* Ga dangling bond (backed by two Sb and one O) with added H near the interface of Al2O3 on Ga-terminated GaSb(001), 0.0 Å beneath interface 1 in GaSb, upper cation-terminated (001) GaSb–Al₂O₃ interface: HISS (remark: one site in one model; shallow levels aren't counted; a lower structure may be missing) stable charge across the gap of GaSb 0.00 e